Calculated properties

PBEsol + spin-orbit coupling gives La₃NiPt₂In₃ in P6̄2m, no. 189 a plasma frequency along the a axis of 2.5 eV and an ω_p (E ∥ c) of 3.8 eV. DFT-r2SCAN predicts that CoGaAl in Pnma has an ω_p of 3.6 eV, a Fermi-surface rms of the electron group velocity of 0.41 ×10⁶ m/s, a logarithmic average phonon frequency ω_log of 23 meV, a ħω̄_2 of 26 meV, an EPC constant λ × second moment of the phonon energy ⟨ω²⟩ of 150 meV² and a phonon energy ħω where cumulative λ(ω) reaches λ/2 of 25 meV.